Computed values

[HSE06 on r2SCAN geometries] amorphous InGaZnO4 (cooled at 270 K/ps), O atom (bonded to 2 In and 2 Ga; 2.70 Å from the defect) at interstitial H (charge -1; as a hydroxyl; nearest metals Ga at 2.5 Å, Zn at 2.6 Å, Zn at 2.7 Å, In at 2.7 Å and Zn at 2.8 Å) (remark: such values missed their lab check; a learned potential made the glass; it may ionize in a larger cell; metals trap two of the electrons, and in HSE06 such forms are almost never as stable as charge +1; includes a lasting rearrangement of the glass): quadrupole coupling C_Q of ¹⁷O = 4.42 MHz
[LAK on r2SCAN geometries] amorphous oxide with a metal composition of In:Ga:Zn = 1:1:2, O atom (bonded to 1 In, 1 Ga and 2 Zn; to 1 In, 1 Ga and 1 Zn without the defect; 3.95 Å from the defect) at an O vacancy holding one H (charge +1; as H on metal; the missing O was bonded to 2 In and 2 Zn; nearest metals In at 1.9 Å, Zn at 2.5 Å, In at 2.6 Å, Zn at 3.0 Å and Zn at 3.4 Å) (remark: such values missed their lab check; a learned potential made the glass): quadrupole coupling C_Q of ¹⁷O = -2.56 MHz
[LAK on r2SCAN geometries] a-InZnO (In:Zn = 5:1), O atom (bonded to 4 In at 2.15 to 2.33 Å), quenched, defect-free, sample ID 1 (remark: such values missed their lab check; a learned potential made the glass): quadrupole coupling C_Q of ¹⁷O = -2.38 MHz
[r2SCAN meta-GGA] amorphous oxide with a metal composition of In:Ga:Zn = 2:1:1, O atom (bonded to 2 In and 1 Ga at 1.80 to 2.15 Å) (the higher in coupling of 2 such), quenched, defect-free, sample ID 3 (remark: such values missed their lab check; a learned potential made the glass): quadrupole coupling C_Q of ¹⁷O = 5.61 MHz, field-gradient asymmetry η = 0.10
[r2SCAN meta-GGA] amorphous oxide with a metal composition of In:Ga:Zn = 3:1:2, O atom (bonded to 2 In and 1 Zn; 3.45 Å from the defect) at an O vacancy holding one H (charge -1; as H on metal; the missing O was bonded to 2 In and 2 Zn; nearest metals In at 1.3 Å, In at 1.7 Å, In at 2.8 Å, Zn at 3.8 Å and Ga at 3.8 Å) (remark: such values missed their lab check; a learned potential made the glass; metals trap two of the electrons, and in HSE06 such forms are almost never as stable as charge +1): quadrupole coupling C_Q of ¹⁷O = 2.79 MHz, field-gradient asymmetry η = 0.51
[r2SCAN meta-GGA] amorphous oxide with a metal composition of In:Ga:Zn = 3:1:1, O atom (bonded to 2 In and 2 Ga; 3.02 Å from the defect) at an O vacancy holding one H (charge -1; as H on metal; the missing O was bonded to 2 In and 2 Zn; nearest metals Ga at 1.6 Å, In at 1.6 Å, Zn at 2.1 Å, Ga at 3.2 Å and Zn at 3.4 Å) (remark: such values missed their lab check; a learned potential made the glass; it may ionize in a larger cell; metals trap two of the electrons, and in HSE06 such forms are almost never as stable as charge +1): quadrupole coupling C_Q of ¹⁷O = 3.55 MHz, field-gradient asymmetry η = 0.79
[r2SCAN meta-GGA] amorphous oxide with a metal composition of In:Ga:Zn = 2:2:1, O atom (bonded to 1 Ga and 2 Zn at 1.86 to 2.02 Å), quenched, defect-free, sample ID 4 (remark: such values missed their lab check; a learned potential made the glass): quadrupole coupling C_Q of ¹⁷O = 4.05 MHz, field-gradient asymmetry η = 0.62